{"formula": "amorphous indium gallium zinc oxide with an atomic ratio of In:Ga:Zn = 1:3:6", "case": "O vacancy (charge +1; the missing O was bonded to 1 In, 1 Ga and 2 Zn; nearest metals Zn at 1.8 Å, Zn at 1.9 Å, Ga at 2.3 Å, In at 2.5 Å and Zn at 2.8 Å)", "xc": "hybrid DFT (HSE06)", "remark": "not checked against measurements; a learned potential made the glass", "E(q) − [E(q+1) + E(q−1)]/2 (positive means charge state q is never stable) [eV]": 0.94}
{"formula": "amorphous indium gallium zinc oxide with an atomic ratio of In:Ga:Zn = 1:2:1", "case": "O vacancy (charge +1; the missing O was bonded to 2 Ga and 1 Zn; nearest metals Ga at 1.6 Å, Zn at 2.6 Å, Ga at 2.7 Å, Ga at 2.9 Å and Ga at 3.1 Å)", "xc": "hybrid DFT (HSE06)", "remark": "not checked against measurements; a learned potential made the glass", "E(q) − [E(q+1) + E(q−1)]/2 (positive means charge state q is never stable) [eV]": 0.47}
{"formula": "amorphous In2O3", "case": "O vacancy (charge +1; the missing O was bonded to 3 In; nearest metals In at 1.9 Å, In at 2.0 Å, In at 2.9 Å, In at 3.6 Å and In at 3.7 Å)", "xc": "hybrid DFT (HSE06)", "remark": "not checked against measurements; a learned potential made the glass; it may ionize in a larger cell", "E(q) − [E(q+1) + E(q−1)]/2 (positive means charge state q is never stable) [eV]": 0.56}
{"formula": "amorphous indium gallium zinc oxide with an atomic ratio of In:Ga:Zn = 5:1:3", "case": "O vacancy (charge +1; the missing O was bonded to 3 In and 1 Zn; nearest metals In at 1.9 Å, In at 2.1 Å, In at 2.7 Å, Zn at 2.7 Å and In at 3.6 Å)", "xc": "hybrid DFT (HSE06)", "remark": "not checked against measurements; a learned potential made the glass; it may ionize in a larger cell", "E(q) − [E(q+1) + E(q−1)]/2 (positive means charge state q is never stable) [eV]": 0.93}
{"formula": "amorphous gallium zinc oxide with an atomic Ga:Zn ratio of 1:2", "case": "O vacancy (charge +1; the missing O was bonded to 1 Ga and 2 Zn; nearest metals Ga at 1.7 Å, Zn at 1.9 Å, Zn at 2.3 Å, Ga at 3.0 Å and Ga at 3.5 Å)", "xc": "hybrid DFT (HSE06)", "remark": "not checked against measurements; a learned potential made the glass", "E(q) − [E(q+1) + E(q−1)]/2 (positive means charge state q is never stable) [eV]": 1.32}
{"formula": "InGaZnO4 (amorphous, quench rate = 270 K/ps)", "case": "O vacancy (charge +1; the missing O was bonded to 1 In, 1 Ga and 1 Zn; nearest metals Zn at 1.7 Å, Ga at 2.1 Å, In at 2.5 Å, Ga at 3.2 Å and Ga at 3.5 Å)", "xc": "hybrid DFT (HSE06)", "remark": "not checked against measurements; a learned potential made the glass", "E(q) − [E(q+1) + E(q−1)]/2 (positive means charge state q is never stable) [eV]": 0.89}
{"formula": "amorphous gallium zinc oxide with an atomic Ga:Zn ratio of 5:1", "case": "O vacancy (charge +1; the missing O was bonded to 3 Ga; nearest metals Ga at 1.6 Å, Ga at 2.3 Å, Ga at 2.5 Å, Ga at 2.9 Å and Ga at 3.3 Å)", "xc": "hybrid DFT (HSE06)", "remark": "not checked against measurements; a learned potential made the glass; it may ionize in a larger cell", "E(q) − [E(q+1) + E(q−1)]/2 (positive means charge state q is never stable) [eV]": 0.37}
{"formula": "amorphous In-Ga-Zn oxide (In:Ga:Zn = 2:1:1)", "case": "O vacancy (charge +1; the missing O was bonded to 1 Ga and 2 Zn; nearest metals Ga at 1.8 Å, Zn at 2.0 Å, Zn at 2.8 Å, Zn at 3.0 Å and Zn at 3.3 Å)", "xc": "hybrid DFT (HSE06)", "remark": "not checked against measurements; a learned potential made the glass", "E(q) − [E(q+1) + E(q−1)]/2 (positive means charge state q is never stable) [eV]": 0.59}
{"formula": "amorphous indium zinc oxide with an atomic In:Zn ratio of 2:1", "case": "O vacancy holding one H (charge 0; as H on metal; the missing O was bonded to 2 In and 1 Zn; nearest metals In at 2.0 Å, In at 2.0 Å, Zn at 3.0 Å, Zn at 3.3 Å and In at 3.7 Å)", "xc": "hybrid DFT (HSE06)", "remark": "not checked against measurements; a learned potential made the glass; it may ionize in a larger cell", "E(q) − [E(q+1) + E(q−1)]/2 (positive means charge state q is never stable) [eV]": 0.67}
{"formula": "amorphous indium gallium zinc oxide with an atomic ratio of In:Ga:Zn = 1:4:1", "case": "O vacancy holding one H (charge 0; as H on metal; the missing O was bonded to 1 In, 1 Ga and 1 Zn; nearest metals Ga at 1.7 Å, In at 1.8 Å, Zn at 2.1 Å, Ga at 3.5 Å and Zn at 3.6 Å)", "xc": "hybrid DFT (HSE06)", "remark": "not checked against measurements; a learned potential made the glass; it may ionize in a larger cell", "E(q) − [E(q+1) + E(q−1)]/2 (positive means charge state q is never stable) [eV]": 0.78}
{"formula": "amorphous indium gallium zinc oxide with an atomic ratio of In:Ga:Zn = 2:1:2", "case": "O vacancy (charge +1; the missing O was bonded to 1 In and 3 Zn; nearest metals Zn at 1.6 Å, Zn at 1.9 Å, In at 2.5 Å, Zn at 3.2 Å and Zn at 3.5 Å)", "xc": "hybrid DFT (HSE06)", "remark": "not checked against measurements; a learned potential made the glass", "E(q) − [E(q+1) + E(q−1)]/2 (positive means charge state q is never stable) [eV]": 0.64}
{"formula": "amorphous indium gallium zinc oxide with an atomic ratio of In:Ga:Zn = 4:2:3", "case": "O vacancy (charge +1; the missing O was bonded to 1 In and 2 Ga; nearest metals Ga at 1.8 Å, In at 1.9 Å, Ga at 2.9 Å, In at 3.0 Å and Zn at 3.3 Å)", "xc": "hybrid DFT (HSE06)", "remark": "not checked against measurements; a learned potential made the glass", "E(q) − [E(q+1) + E(q−1)]/2 (positive means charge state q is never stable) [eV]": 0.75}